Simulation summary

Compound & Space group & Case & Functional & Result \\
\hline
Mn3Pd5 & Cmmm & - & DFT (r2SCAN) & ρ$_{calc}$ 9.73 g cm⁻³; formation energy with respect to competing phases 2 meV per atom; cohesive energy (E$_{coh}$) 4.25 eV/atom; D(E$_{F}$) 0.29 per eV per atom \\
monazite-type TbPO$_{4}$ & - & - & PET-OMat corrected by r²SCAN, by classical dynamics at 300 K & linear CTE at 300 K (MD, DFT-corrected potential) 10.1 ppm/K \\
Fe$_{6}$Ta$_{7}$ & R$\bar{3}$m & (10$\bar{1}$1) face & DFT (r2SCAN) & γ$_{surf}$ 2.91 J/m² \\
IrMn$_{3}$Sc$_{2}$ & C2/m & - & PBEsol+DMFT at 600 K with a fixed double counting & minimum of the magnetic-ion character at the VBM and at the CBM (DMFT, 0 if gapless or if the gap is set by a wide band) 0.00 % \\
Ga$_{2}$Ba$_{4}$O$_{7}$ & P2$_{1}$/c & - & r²SCAN+rVV10 & formation energy -2.72 eV/atom \\
Ti$_{3}$Ge & I$\bar{4}$ & (101) face & DFT (r2SCAN) & γ$_{surf}$ 1.89 J/m² \\
Ag$_{2}$I$_{3}$Br & P$\bar{1}$ & - & r²SCAN+rVV10 & shear modulus 8 GPa; elastic modulus 22 GPa \\
Ta$_{4}$HfBa$_{3}$O$_{15}$ & Pc & (010) face & DFT (r2SCAN) & γ$_{surf}$ 1.27 J/m² \\
Ag2ZnSnSe2S2 & C2 & - & r²SCAN+rVV10 & formation energy -0.45 eV/atom \\
Ga$_{2}$Mn & P4/mmm & - & r²SCAN+DMFT at 600 K with a fixed double counting & minimum of the magnetic-ion character at the VBM and at the CBM (DMFT, 0 if gapless or if the gap is set by a wide band) 0.00 % \\
GdGaO3 & Pnma & - & DFT (r2SCAN) & ρ$_{calc}$ 8.14 g cm⁻³; formation energy with respect to competing phases 24 meV per atom; cohesive energy (E$_{coh}$) 6.02 eV/atom \\
Zr$_{3}$S & Cmcm & (021) face & DFT (r2SCAN) & γ$_{surf}$ 1.51 J/m² \\